crystal	space group	system	theory	remark	result
orthorhombic TiRh2	Cmmm	-0.5% biaxial strain in the (001) plane	r2SCAN+SOC	-	density of electronic states g(E) within roughly 0.2 eV on either side of the Fermi level 0.655 states/eV per atom; strain energy 0.753 meV per atom; average in-plane stress (tensile positive) -1.755 GPa
rhombohedral SrNiBr6	R-3m	-	rSCAN	-	density of electronic states g(E) within roughly 0.2 eV on either side of the Fermi level 0.240 states/eV per atom
orthorhombic ReCrB2	Amm2	-	HSE	-	density of electronic states g(E) within roughly 0.2 eV on either side of the Fermi level 0.424 states/eV per atom; mean magnitude of the group velocity on the Fermi surface 5.645 10⁵ m/s
rhombohedral ordered Ge0.5Si3.5C	R3m	at 4 GPa	GGA-PBEsol	-	density of electronic states g(E) within roughly 0.2 eV on either side of the Fermi level 0.138 states/eV per atom
tetragonal Mg4CuGa	I422	-3% biaxial strain in the (100) plane	GGA-PBEsol	-	density of electronic states g(E) within roughly 0.2 eV on either side of the Fermi level 0.370 states/eV per atom; average in-plane stress (tensile positive) -1.967 GPa
trigonal Al2MoVN4	P3m1	-	TM	-	density of electronic states g(E) within roughly 0.2 eV on either side of the Fermi level 0.290 states/eV per atom
rhombohedral Lu2AsBi	R-3m	+2.4% biaxial strain in the (0001) plane, other dimensions held	OFR2	-	density of electronic states g(E) within roughly 0.2 eV on either side of the Fermi level 0.143 states/eV per atom; strain energy 14.62 meV per atom; average in-plane stress (tensile positive) 3.678 GPa
orthorhombic Mo2PtNi	Pmmm	-	r²SCAN	-	density of electronic states g(E) within roughly 0.2 eV on either side of the Fermi level 0.769 states/eV per atom; mean magnitude of the group velocity on the Fermi surface 3.800 10⁵ m/s; shear modulus (VRH average) 105.3 GPa; isotropic Young's modulus in the Voigt–Reuss–Hill (VRH) scheme 280.0 GPa; VRH Poisson's ratio 0.329; polycrystalline P-wave velocity 5.621 km s⁻¹
tetragonal LiTi2Ir3	P4/mmm	-	vdW-DF3-opt2	-	density of electronic states g(E) within roughly 0.2 eV on either side of the Fermi level 0.385 states/eV per atom
rhombohedral Sc2SbTe	R-3m	on the lattice of Sc2SbSe	HSE	-	density of electronic states g(E) within roughly 0.2 eV on either side of the Fermi level 0.365 states/eV per atom; mean magnitude of the group velocity on the Fermi surface 6.729 10⁵ m/s
tetragonal ZrHfZn	I4mm	on the lattice of ZrTiZn	GGA-PBEsol	-	density of electronic states g(E) within roughly 0.2 eV on either side of the Fermi level 0.943 states/eV per atom; mean magnitude of the group velocity on the Fermi surface 3.608 10⁵ m/s
trigonal TiSnTaSe6	P3m1	-2% biaxial strain in the (10-10) plane	revTPSS	-	density of electronic states g(E) within roughly 0.2 eV on either side of the Fermi level 0.330 states/eV per atom
cubic TiCu2Al	Fm-3m	+1.5% uniaxial strain along [110]	SCAN	-	density of electronic states g(E) within roughly 0.2 eV on either side of the Fermi level 0.401 states/eV per atom; mean magnitude of the group velocity on the Fermi surface 5.303 10⁵ m/s
cubic CdLa3O	Pm-3m	+2% uniaxial strain along [110]	GGA-PBEsol	doubtful	density of electronic states g(E) within roughly 0.2 eV on either side of the Fermi level 0.676 states/eV per atom
hexagonal ZnAlB4	P6/mmm	on the lattice of MgAlB4	r²SCAN	-	density of electronic states g(E) within roughly 0.2 eV on either side of the Fermi level 0.124 states/eV per atom
rhombohedral Ti2GaN	R-3m	+1.5% shear strain between [1-100] and [0001]	TM	-	density of electronic states g(E) within roughly 0.2 eV on either side of the Fermi level 0.404 states/eV per atom; mean magnitude of the group velocity on the Fermi surface 3.527 10⁵ m/s; strain energy 1.107 meV per atom; shearing stress (τ) 1.758 GPa